crystal  symmetry  method  density [g/cm³]  energy above competing phases [meV/atom]  cohesive energy [eV/atom]  experiment
ZnAl₂O₄ spinel  Fd3̄m  r2SCAN  4.62  -66  5.76  density = 4.55 g/cm³ (gahnite, given as specific gravity)
HfMoO₅  P1̄  r²SCAN+rVV10  7.01  32  6.67  -